Calculated properties

Compound, Symmetry, System, Functional, Result, observed
In4AsSb3, I-42m, "neutral As vacancy, 32-atom cell", HSE06, calculated maximum gap around the Fermi energy 0.300 eV; calculated HOMO-LUMO gap 0.000 eV, -
In4AlP2As3, Imm2, "Si substituting for P (next to 4 In), 1 in 6", AM05, calculated maximum gap around the Fermi energy 0.370 eV; calculated HOMO-LUMO gap 0.000 eV, -
Si7CGe6, R3, -, WC, calculated maximum gap around the Fermi energy 0.526 eV; calculated HOMO-LUMO gap 0.526 eV, -
CdSrCs2Cl6, Fm-3m, "neutral point defect Cd_Sr, 40 atoms per supercell", HSE06, calculated maximum gap around the Fermi energy 4.619 eV; calculated HOMO-LUMO gap 4.619 eV, -
Na2ThF6, P321, "neutral F vacancy (12-fold site), 27-atom cell", HSE06, calculated maximum gap around the Fermi energy 6.307 eV; calculated HOMO-LUMO gap 1.843 eV; net μ_spin per cell 1 Bohr magnetons; highest spin magnetic moment among all atomic sites 0.094 Bohr magnetons, -
Sr3GeSe4, Pmn21, "neutral point defect V_Sr (site 1 of 2), 32 atoms per supercell", MN15, calculated maximum gap around the Fermi energy 2.856 eV; calculated HOMO-LUMO gap 2.856 eV, -
Ca2LiNSe, P4/mmm, "point defect Ge_N, on 1 of 8 sublattice sites", CAM-B3LYP, calculated maximum gap around the Fermi energy 1.274 eV; calculated HOMO-LUMO gap 0.000 eV; net μ_spin per cell 1 Bohr magnetons; highest spin magnetic moment among all atomic sites 0.288 Bohr magnetons, -
dolomite-type MnB2SnO6, -, -, LDA, calculated maximum gap around the Fermi energy 1.388 eV; calculated HOMO-LUMO gap 1.388 eV, -
kesterite Cu2ZnSnSe4, I-4, "Ag substituting for Sn, 1 in 4", HSE06, calculated maximum gap around the Fermi energy 0.541 eV; calculated HOMO-LUMO gap 0.000 eV, "undoped Cu2ZnSnSe4 (kesterite, I-4): band gap 1.0 eV (approximate value)"
Al2InAs3, P1, "point defect Cd_In (site 2 of 2), on 1 of 4 sublattice sites", WC, calculated maximum gap around the Fermi energy 0.810 eV; calculated HOMO-LUMO gap 0.000 eV, -
KGa3, F222, "Pb substituting for Ga (4-fold site), 1 in 18", HSE06, calculated maximum gap around the Fermi energy 0.363 eV; calculated HOMO-LUMO gap 0.000 eV, -
ordered BeSn0.5Si0.5As2, I-4, "point defect Bi_As, doped with 25% bismuth", HSE06, calculated maximum gap around the Fermi energy 0.696 eV; calculated HOMO-LUMO gap 0.696 eV, -